Simulation summary

| Crystal | Functional | Remark | E_ads (vs. isolated atom, negative = bound) [eV] |
|---|---|---|---|
| a single Ru adatom on two layers of pseudomorphic Ni on Cu(100) | r2SCAN+rVV10 | this method missed its lab check on metal adatoms; the added element's arrangement is assumed | -5.364 |
| single Co atom adsorbed on the Mo(110) surface at a biaxial tensile strain of 3% | RPBE | the same calculation in r2SCAN+rVV10 missed its lab check on metal adatoms; functionals disagree on its spin | -3.970 |
| a single Ni adatom on bare TiN(111), ending in Ti | RPBE | the same calculation in r2SCAN+rVV10 missed its lab check on metal adatoms; the slab's magnetism may be an artefact | -4.151 |
| single Ru adatom on Ru(0001) with the in-plane lattice compressed by 3% in both directions | r2SCAN+rVV10 | this method missed its lab check on metal adatoms; functionals disagree on its spin | -5.052 |
| a single Co adatom on Co(0001) with Zr in a quarter of its top layer | RPBE | the same calculation in r2SCAN+rVV10 missed its lab check on metal adatoms; the added element's arrangement is assumed | -3.898 |
| isolated Al adatom on Pt(111) | PBEsol | the same calculation in r2SCAN+rVV10 missed its lab check on metal adatoms | -5.180 |
| single Zr atom adsorbed on bare Si(100) in the p(2×2) asymmetric-dimer reconstruction | HSE06+D3(BJ)//r2SCAN+rVV10 | the same calculation in r2SCAN+rVV10 missed its lab check on metal adatoms; D3's coefficients switch near this geometry | -6.341 |
| single Ru adatom on uncoated RuAl(110) | rev-vdW-DF2 | the same calculation in r2SCAN+rVV10 missed its lab check on metal adatoms; functionals disagree on its spin | -5.593 |
| Mo monomer on W(110) with a quarter of the first-layer atoms replaced by Ta | PBEsol | the same calculation in r2SCAN+rVV10 missed its lab check on metal adatoms; the added element's arrangement is assumed | -6.273 |
| Co monomer on Ta(110) with a quarter of the first-layer atoms replaced by Sn | PBEsol | the same calculation in r2SCAN+rVV10 missed its lab check on metal adatoms; functionals disagree on its spin; the added element's arrangement is assumed | -5.171 |
| isolated Mo adatom on Rh(111) | PBEsol | the same calculation in r2SCAN+rVV10 missed its lab check on metal adatoms | -5.668 |
| isolated Pt adatom on Ir(111) | PBEsol | the same calculation in r2SCAN+rVV10 missed its lab check on metal adatoms | -5.398 |
| isolated Sn adatom on Ag(111) | PBEsol | the same calculation in r2SCAN+rVV10 missed its lab check on metal adatoms | -3.188 |
| a single Al adatom on graphene | r2SCAN+rVV10 | this method missed its lab check on metal adatoms | -1.012 |
| individual Nb adatom on the bare Ta-terminated (0001) face of θ-phase TaN | r2SCAN+rVV10 | this method missed its lab check on metal adatoms; the program warned about an electronic state; the slab's magnetism may be an artefact | -6.136 |
| isolated Ru adatom on Au(111) | PBEsol | the same calculation in r2SCAN+rVV10 missed its lab check on metal adatoms | -3.746 |